{"formula": "Ta(NMe2)5 adsorbed on dried amorphous SiO2, with strained, exposed Si and 1.4 free OH per nm²", "case": "coverage 0.69 per nm², reacted: split into TaC8H24N4 (on O) and C2H6N (on Si), 1 Ta-N bond opened", "xc": "RPBE-D3//r²SCAN+rVV10", "remark": "the same calculation in r2SCAN+rVV10 missed its lab check; one small patch, and a learned potential made the glass; the surface is metastable, as it has a lower form; other products may be lower", "reaction energy for chemisorption from the gas, with reaction at the surface (negative = exothermic) [eV]": -3.50}
{"formula": "PCl3 on amorphous Al2O3 with 7.2 OH/nm²", "case": "coverage 0.90 per nm², reacted: split into PCl2 (on O) and HCl (with H from the surface, unbound), 1 P-Cl bond opened", "xc": "ωB97M-V//r²SCAN+rVV10", "remark": "not checked against measurements; one small patch, and a learned potential made the glass; the surface is metastable, as it has a lower form; other products may be lower", "reaction energy for chemisorption from the gas, with reaction at the surface (negative = exothermic) [eV]": -1.68}
{"formula": "SiH(NMe2)3 adsorbed on bare Co(0001)", "case": "coverage 1.19 per nm², reacted: split into SiC6H18N3 (on Co) and H (on Co), 1 Si-H bond opened", "xc": "r²SCAN+rVV10", "remark": "this method missed its lab check; other products may be lower", "reaction energy for chemisorption from the gas, with reaction at the surface (negative = exothermic) [eV]": -2.48}
{"formula": "trisilylamine adsorbed on bare C54-TiSi2(001)", "case": "coverage 0.64 per nm², reacted: split into Si3NH8 (on Si and Ti) and H (on Si and Ti), 1 Si-H bond opened", "xc": "rev-vdW-DF2", "remark": "not checked against measurements; the thin slab distorts; the surface is metastable, as it has a lower form; other products may be lower", "reaction energy for chemisorption from the gas, with reaction at the surface (negative = exothermic) [eV]": -2.08}
{"formula": "MoO2Cl2 adsorbed on amorphous HfO2 with 6.7 F per nm²", "case": "coverage 0.84 per nm², reacted: split into MoO2Cl (on Hf and O) and Cl (on Hf), 1 Mo-Cl bond opened", "xc": "RPBE-D3//r²SCAN+rVV10", "remark": "not checked against measurements; one small patch, and a learned potential made the glass; the surface is metastable, as it has a lower form; other products may be lower", "reaction energy for chemisorption from the gas, with reaction at the surface (negative = exothermic) [eV]": -1.08}
{"formula": "H2 adsorbed on bare β-Ga2O3(010)", "case": "coverage 0.73 per nm², reacted: split into H (on Ga) and H (on O), 1 H-H bond opened", "xc": "ωB97M-V//r²SCAN+rVV10", "remark": "the surface is metastable, as it has a lower form; other products may be lower", "reaction energy for chemisorption from the gas, with reaction at the surface (negative = exothermic) [eV]": -1.11}
{"formula": "TiCl4 adsorbed on fluorinated bixbyite In2O3(111), with 10.1 F per nm²", "case": "coverage 0.56 per nm², reacted: TiFCl4 (with F from the surface, on In and O)", "xc": "RPBE-D3//r²SCAN+rVV10", "remark": "not checked against measurements; one of several forms of this termination; other products may be lower", "reaction energy for chemisorption from the gas, with reaction at the surface (negative = exothermic) [eV]": -1.23}
{"formula": "HBr/hydroxylated wz-ZnO(0001) with a bridging OH coverage of 5.6 nm⁻²", "case": "coverage 0.92 per nm², reacted: split into Br (on Zn) and H (on O), 1 Br-H bond opened", "xc": "rev-vdW-DF2//r²SCAN+rVV10", "remark": "not checked against measurements; the slab has an unscreened polarization field; other products may be lower", "reaction energy for chemisorption from the gas, with reaction at the surface (negative = exothermic) [eV]": -2.39}
{"formula": "atomic Cl adsorbed on 4H-SiC(0001), with one H on each top Si atom", "case": "coverage 1.02 per nm², reacted: HCl (with H from the surface, unbound)", "xc": "HSE06-D3//r²SCAN+rVV10", "remark": "not checked against measurements; other products may be lower", "reaction energy for chemisorption from the gas, with reaction at the surface (negative = exothermic) [eV]": -0.88}
{"formula": "SF6 adsorbed on silicon (100)-(2×1) with one OH and one H on every dimer, the OH groups lined up on the same side of the row", "case": "coverage 0.85 per nm², reacted: split into SF4 (unbound) and 2 × F (on Si), 2 S-F bonds opened", "xc": "HSE06-D3//r²SCAN+rVV10", "remark": "not checked against measurements; other products may be lower", "reaction energy for chemisorption from the gas, with reaction at the surface (negative = exothermic) [eV]": -3.69}
{"formula": "clean p(2×2) Ge(100) with tilted (buckled) surface dimers and adsorbed SiCl4", "case": "coverage 0.78 per nm², reacted: split into SiCl3 (on Ge) and Cl (on Ge), 1 Si-Cl bond opened", "xc": "r²SCAN+rVV10", "remark": "this method missed its lab check; other products may be lower", "reaction energy for chemisorption from the gas, with reaction at the surface (negative = exothermic) [eV]": -1.75}
{"formula": "trisilylamine adsorbed on bare CoSi2(111), ending in a Si-Co-Si trilayer", "case": "coverage 0.91 per nm², reacted: split into Si3NH7 (on Co and Si), H (on Co) and H (on Co and Si), 2 Si-H bonds opened", "xc": "r²SCAN+rVV10", "remark": "not checked against measurements; other products may be lower", "reaction energy for chemisorption from the gas, with reaction at the surface (negative = exothermic) [eV]": -3.82}
{"formula": "MeCHO adsorbed on hydroxylated anatase TiO2(001), with 4.7 terminal OH per nm²", "case": "coverage 0.78 per nm², reacted: C2H5O2 (with OH from the surface, on Ti)", "xc": "HSE06-D3//r²SCAN+rVV10", "remark": "not checked against measurements; the real surface's reconstruction is left out; other products may be lower", "reaction energy for chemisorption from the gas, with reaction at the surface (negative = exothermic) [eV]": -0.89}
{"formula": "SiH4 on clean monoclinic ZrO2(001)", "case": "coverage 0.93 per nm², reacted: split into SiH3 (on O and Zr) and H (on Zr), 1 Si-H bond opened", "xc": "r²SCAN+rVV10", "remark": "not checked against measurements; the surface is metastable, as it has a lower form; other products may be lower", "reaction energy for chemisorption from the gas, with reaction at the surface (negative = exothermic) [eV]": -1.82}
{"formula": "ClF3 on the bare iridium (111) surface", "case": "coverage 0.98 per nm², reacted: split into Cl (on Ir) and 3 × F (on Ir), 3 Cl-F bonds opened", "xc": "rev-vdW-DF2", "remark": "the same calculation in r2SCAN+rVV10 missed its lab check", "reaction energy for chemisorption from the gas, with reaction at the surface (negative = exothermic) [eV]": -6.78}
{"formula": "SiCl4 on OH/H-terminated GaN(10-10), one OH per top Ga and one H per top N", "case": "coverage 1.01 per nm², reacted: split into SiOHCl3 (with OH from the surface, unbound) and Cl (on Ga), 1 Si-Cl bond opened", "xc": "r²SCAN+rVV10", "remark": "not checked against measurements; other products may be lower", "reaction energy for chemisorption from the gas, with reaction at the surface (negative = exothermic) [eV]": -1.71}
{"formula": "Ti(NMe2)4 adsorbed on Mo(110), with half a layer of O in threefold hollows (2×1)", "case": "coverage 0.89 per nm², reacted: split into TiC6H18N3 (on Mo and O) and C2H6N (on Mo), 1 Ti-N bond opened", "xc": "vdW-DF2", "remark": "not checked against measurements; other products may be lower", "reaction energy for chemisorption from the gas, with reaction at the surface (negative = exothermic) [eV]": -1.64}
{"formula": "acetic acid adsorbed on bare cubic TaN(100), distorted", "case": "coverage 0.65 per nm², reacted: split into C2H3O (on Ta) and OH (on Ta), 1 C-O bond opened", "xc": "r²SCAN+rVV10", "remark": "this method missed its lab check; the thin slab distorts; the surface is metastable, as it has a lower form; other products may be lower", "reaction energy for chemisorption from the gas, with reaction at the surface (negative = exothermic) [eV]": -3.15}
{"formula": "HF adsorbed on the clean RuAl(110) surface", "case": "coverage 1.00 per nm², reacted: split into F (on Al and Ru) and H (on Ru), 1 F-H bond opened", "xc": "rev-vdW-DF2", "remark": "the same calculation in r2SCAN+rVV10 missed its lab check; other products may be lower", "reaction energy for chemisorption from the gas, with reaction at the surface (negative = exothermic) [eV]": -1.54}
{"formula": "Me2S2 adsorbed on bare Cu(111)", "case": "coverage 1.14 per nm², reacted: split into 2 × CH3S (on Cu), 1 S-S bond opened", "xc": "r²SCAN+rVV10", "remark": "this method missed its lab check; other products may be lower", "reaction energy for chemisorption from the gas, with reaction at the surface (negative = exothermic) [eV]": -2.72}
{"formula": "CF3COOH on an amorphous Si2N2O substrate functionalized with NH2 (1.7/nm²), OH (3.4/nm²) and NH (3.4/nm²)", "case": "coverage 0.85 per nm², reacted: 1 of its O on 1 Si, 1 of its C on 1 N, inserted into a surface bond, and in the surface 1 Si-N bond opened", "xc": "ωB97M-V//r²SCAN+rVV10", "remark": "not checked against measurements; one small patch, and a learned potential made the glass; the surface is metastable, as it has a lower form; other products may be lower", "reaction energy for chemisorption from the gas, with reaction at the surface (negative = exothermic) [eV]": -1.42}
{"formula": "Ti(NMe2)4 adsorbed on bare W(110)", "case": "coverage 0.88 per nm², reacted: split into TiC8H23N4 (on W) and H (on W), 2 C-H bonds opened and 1 Ti-H bond formed", "xc": "vdW-DF2", "remark": "the same calculation in r2SCAN+rVV10 missed its lab check; other products may be lower", "reaction energy for chemisorption from the gas, with reaction at the surface (negative = exothermic) [eV]": -1.68}
{"formula": "AlMe2(OiPr) adsorbed on bare NiSi(010), in the setting Pnma, whose b is the shortest axis", "case": "coverage 0.44 per nm², reacted: split into AlC4H10O (on Ni and Si) and CH3 (on Si), 1 Al-C bond opened", "xc": "r²SCAN+rVV10", "remark": "not checked against measurements; the thin slab distorts; counts from the monomer, though the vapour can be largely dimers; the surface is metastable, as it has a lower form; other products may be lower", "reaction energy for chemisorption from the gas, with reaction at the surface (negative = exothermic) [eV]": -3.64}
{"formula": "SiH2(NMe2)2 adsorbed on bare Ru(0001)", "case": "coverage 0.99 per nm², reacted: split into SiC4H13N2 (on Ru) and H (on Ru), 1 Si-H bond opened", "xc": "r²SCAN+rVV10", "remark": "this method missed its lab check; other products may be lower", "reaction energy for chemisorption from the gas, with reaction at the surface (negative = exothermic) [eV]": -4.22}
{"formula": "TiCl4 on bare tetragonal rutile GeO2(110)", "case": "coverage 0.93 per nm², reacted: split into TiCl3 (on Ge and O) and Cl (on Ge), 1 Ti-Cl bond opened", "xc": "ωB97M-V//r²SCAN+rVV10", "remark": "not checked against measurements; depends on the slab's thickness; other products may be lower", "reaction energy for chemisorption from the gas, with reaction at the surface (negative = exothermic) [eV]": -2.19}
{"formula": "XeF2 adsorbed on bare NiAl(110)", "case": "coverage 1.08 per nm², reacted: split into Xe (unbound) and 2 × F (on Al), 2 Xe-F bonds opened", "xc": "r²SCAN+rVV10", "remark": "this method missed its lab check", "reaction energy for chemisorption from the gas, with reaction at the surface (negative = exothermic) [eV]": -6.42}
{"formula": "SiH4 adsorbed on bare tetragonal W2N(001), of the β-Mo2N type", "case": "coverage 0.68 per nm², reacted: split into SiH (on W) and 3 × H (on W), 3 Si-H bonds opened", "xc": "rev-vdW-DF2", "remark": "the same calculation in r2SCAN+rVV10 missed its lab check; the surface is metastable, as it has a lower form", "reaction energy for chemisorption from the gas, with reaction at the surface (negative = exothermic) [eV]": -3.53}
{"formula": "CF3COOH on β-Si3N4(0001) with surface coverages of 6.0 NH2/nm² and 6.0 NH/nm²", "case": "coverage 0.67 per nm², reacted: split into C2O2F3 (unbound) and H (on N), 1 O-H bond opened", "xc": "rev-vdW-DF2//r²SCAN+rVV10", "remark": "not checked against measurements", "reaction energy for chemisorption from the gas, with reaction at the surface (negative = exothermic) [eV]": -1.11}
{"formula": "HCl/amorphous InGaZnO4 adsorption system with a bare substrate", "case": "coverage 0.86 per nm², reacted: split into Cl (on Zn) and H (on O), 1 Cl-H bond opened", "xc": "r²SCAN+rVV10", "remark": "not checked against measurements; one small patch, and a learned potential made the glass; other products may be lower", "reaction energy for chemisorption from the gas, with reaction at the surface (negative = exothermic) [eV]": -2.61}
{"formula": "H2S adsorbed on bare rutile SnO2(110)", "case": "coverage 0.78 per nm², reacted: split into SH (on Sn) and H (on O), 1 S-H bond opened", "xc": "HSE06-D3//r²SCAN+rVV10", "remark": "not checked against measurements; depends on the slab's thickness", "reaction energy for chemisorption from the gas, with reaction at the surface (negative = exothermic) [eV]": -2.25}
{"formula": "Si(nPr)Cl3 adsorbed on bare monoclinic WO3(001)", "case": "coverage 0.92 per nm², reacted: split into SiC3H7Cl2 (on O and W) and Cl (on W), 1 Si-Cl bond opened", "xc": "RPBE-D3//r²SCAN+rVV10", "remark": "not checked against measurements; other products may be lower", "reaction energy for chemisorption from the gas, with reaction at the surface (negative = exothermic) [eV]": -0.45}
{"formula": "HCl adsorbed on the clean RuO2(110) surface", "case": "coverage 0.85 per nm², reacted: split into Cl (on Ru) and H (on O), 1 Cl-H bond opened", "xc": "vdW-DF2", "remark": "the same calculation in r2SCAN+rVV10 missed its lab check", "reaction energy for chemisorption from the gas, with reaction at the surface (negative = exothermic) [eV]": -1.82}